hybrid DFT (HSE06) gives the (100) surface of Tl2HgGeTe4 (I-42m) (8.3 Å film) a surface energy per unit area of 0.11 J m-2.

DFT-LDA predicts that oP10-iron tetraboride(0 0 1) (9.0 Å thin film) (remark: doubtful: it includes the strain energy of another functional's geometry) has a surface energy per unit area of 2.91 J m-2.

DFT (PBEsol) predicts that the (100) surface of Ni3GeSe4 (I-42m) (5.4 Å film) has a surface energy per unit area of 0.50 J m-2.

hybrid DFT (HSE06) predicts that cubic TeTi3(1 1 1) (Pm-3m) (14.1 Å thin film) (remark: doubtful: it includes the strain energy of another functional's geometry) has a surface energy per unit area of 1.40 J m-2.

rMS-RPBEl gives cubic MnTiW2(1 1 0) (F-43m) (8.6 Å thin film) (remark: doubtful: it includes the strain energy of another functional's geometry) a surface energy per unit area of 2.84 J m-2.

DFT (PBEsol) predicts that trigonal ordered Cd0.5Hg0.5S0.25Se0.75(11-20) (P3m1) (8.6 Å thin film) has a surface energy per unit area of 0.23 J m-2.

PET-OMat-S (machine-learned potential) gives cubic Ga12Mg(0 0 1) (Im-3) (7.7 Å thin film) a surface energy per unit area of 0.41 J m-2.

optB88-vdW predicts that tetragonal Co3CuPt4(1 1 0) (P4/mmm) (7.6 Å thin film) (remark: doubtful: it includes the strain energy of another functional's geometry) has a surface energy per unit area of 2.38 J m-2.

DFT (PBEsol) predicts that monoclinic AgCuSnTe3(0 1 0) (P21/m) (4.3 Å thin film) has a surface energy per unit area of 0.33 J m-2.

WC gives pyrite-type GeN2(1 1 0) (5.0 Å thin film) (remark: doubtful: it includes the strain energy of another functional's geometry) a surface energy per unit area of 2.53 J m-2.

EAM (force field) gives the (101) surface of FeCo4 (I4/m) (7.6 Å film) a surface energy per unit area of 2.24 J m-2.

HSE12+SOC gives the (110) surface of Rh2NiGa3 (P4/mmm) (8.5 Å film) (remark: doubtful: it includes the strain energy of another functional's geometry) a surface energy per unit area of 1.32 J m-2.

MACE-MPA-0 (machine-learned potential) predicts that tetragonal LaPd2Sc(1 1 0) (P4/mmm) (9.5 Å thin film) has a surface energy per unit area of 0.71 J m-2.

DFT (PBEsol) gives the (001) surface of BiF2Cl (Cmcm) (10.8 Å film) a surface energy per unit area of 0.29 J m-2.

DFT (r2SCAN) predicts that orthorhombic CdTe3Zn2(0 1 0) (Imm2) (13.2 Å thin film) has a surface energy per unit area of 0.30 J m-2.

r2SCAN+rVV10 gives cubic Cl6Fr2Ni(1 1 0) (Fm-3m) (7.3 Å thin film) a surface energy per unit area of 0.21 J m-2.